First-principles data

crystal & space group & functional & computed mBJ band gap indirectness (E_dir − Eg) [eV] \\
\hline
As3 La1 Li6 & R3m & mBJ & 0.50 \\